We ran SevenNet-0 (machine-learned potential) on trigonal Cu3Ni2Ir (P3m1, no. 156) and found that its volume is 12.2 Å3/atom. When a free-standing 2D crystal of InTe (two layers, parallel, Te over a hollow) is calculated with PBEsol+D3 (remark: doubtful), the E_vac − E_CBM is 3.96 eV. When a sheet of Cr2Se2Te is calculated with rev-vdW-DF2, the cell parameter a is 3.660 Å, the avg. NN distance rNN is 2.579 Å and the vertical distance between the top and bottom atoms is 6.107 Å. When trigonal AlBNAs (P3m1, no. 156) is calculated with mBJ, the calculated VBM–CBM gap is 1.13 eV. We ran PBEsol on orthorhombic VTiMoNbSi4 (Pmm2, no. 25) (2 + 2 superlattice) and found that its volume is 14.4 Å3/atom. When tetragonal Sn2Cu2AuAg (I4mm, no. 107) (1 + 1 superlattice) is calculated with r2SCAN, the volume is 18.2 Å3/atom. We ran PBE on orthorhombic SnZrSrBaO6 (Pmm2, no. 25) (2 + 2 superlattice) and found that its calculated VBM–CBM gap is 2.27 eV. When tetragonal HgZnMn6CN (P4/mmm, no. 123) (2 + 2 superlattice) is calculated with PBE (remark: doubtful), the net magnetic moment μ is 1.55 Bohr magnetons per atom. We ran r2SCAN on tetragonal InBSb2 (P-4m2, no. 115) and found that its electronic DOS in a window of about ±0.4 eV centered on the Fermi energy is 0.112 states/eV per atom. When TaNbAsP (Cm) (1 + 1 superlattice) is calculated with PBE, the volume is 16.8 Å3/atom. We ran PBE+D3(BJ) on a free-standing 2D crystal of MoSeTe (two layers, parallel, Te over Se) and found that its cell parameter a is 3.383 Å, its avg. NN distance rNN is 2.595 Å, its vertical distance between the top and bottom atoms is 10.78 Å and its center-to-center interlayer distance is 7.284 Å. When CaAlIn (Imma) (1 + 1 superlattice) is calculated with r2SCAN+rVV10, the electronic DOS in a window of about ±0.4 eV centered on the Fermi energy is 0.448 states/eV per atom. When monoclinic GaAlIn2AsSb3 (Pm, no. 6) (2 + 2 superlattice) is calculated with PBE, the crystallographic density Dx is 5.061 g/cm^3, the avg. NN distance rNN is 2.666 Å, the cell parameter a is 6.318 Å, the unit-cell edge length b is 4.451 Å, the cell parameter along the c axis is 17.89 Å and the cell angle beta (conventional cell) is 90.00 °. We ran MACE-MPA-0 (machine-learned potential) on monoclinic Nb4Ta2C3N3 (Pc, no. 7) (2 + 2 superlattice) and found that its heat of formation is -0.62 eV per atom. We ran PBE on Cs2Sn2IBrCl4 (P4/mmm) (2 + 2 superlattice) and found that its heat of formation is -1.39 eV per atom. We ran PET-OMat-S (machine-learned potential) on monoclinic PdNiBaAs2 (P2/m, no. 10) (2 + 2 superlattice) and found that its volume is 21.7 Å3/atom. We ran revTPSS on orthorhombic BiLi2SbS4 (Pmma, no. 51) (2 + 2 superlattice) and found that its calculated VBM–CBM gap is 0.00 eV. When orthorhombic BeBr2 (Ibam, no. 72) is calculated with r2SCAN+rVV10, the calculated VBM–CBM gap is 5.83 eV. When tetragonal AlGaIn2As4 (P-4m2, no. 115) is calculated with r2SCAN, the heat of formation is -0.45 eV per atom. Experimentally, BaFI (P4/nmm) has a = 4.66, c = 7.95 Å (E0_1 type). We ran PBE on matlockite-type BaFI (P4/nmm, no. 129) (remark: doubtful) and found that its cell parameter along the c axis is 8.479 Å. When orthorhombic NiPdGeSi (Pmm2, no. 25) is calculated with rSCAN (remark: doubtful: it includes the strain energy of another functional's geometry), the heat of formation is -0.27 eV per atom. We ran PBE on orthorhombic Co6VTa (Cmme, no. 67) (2 + 2 superlattice) and found that its calculated VBM–CBM gap is 0.00 eV. We ran PBE on orthorhombic Nb2TiZrSi4 (Pmmn, no. 59) (2 + 2 superlattice) and found that its mean interatomic distance between zirconium and its 12 nearest neighbouring atoms is 2.892 Å. When rhombohedral AlLuYLaO6 (R3, no. 146) (2 + 2 superlattice) is calculated with HSE06@PBE, the calculated VBM–CBM gap is 5.82 eV. We ran PBE on a free-standing 2D crystal of TaS2 (two layers, turned 180°, S over a hollow) and found that its E_vac − EF is 5.93 eV. When a free-standing 2D crystal of Bi2S3 is calculated with LDA, the E_vac − E_CBM is 5.61 eV. We ran EAM (force field) on monoclinic CuPtCo2 (P2/m, no. 10) and found that its bulk modulus B is 181 GPa. We ran PET-OMat-S (machine-learned potential) on monoclinic PdNiPt2Ge4 (Pm, no. 6) (1 + 1 superlattice) and found that its bulk modulus B is 131 GPa. We ran PBE+D3(BJ) on a sheet of BiSbSTe2 (two layers, parallel, Te over S) (remark: doubtful) and found that its E_vac − E_CBM is 4.34 eV. When A15 Nb3Pt (Pm-3n) is calculated with PBEsol, the heat of formation is -0.43 eV per atom. We ran PET-OMAD-S (machine-learned potential) on cubic Zn3Na2Te4 (P-43m, no. 215) and found that its volume is 29.6 Å3/atom. When CsRbSn2Br6 (P4/mmm) (2 + 2 superlattice) is calculated with PBE+D3(BJ), the electron band mass is 0.11 m_0.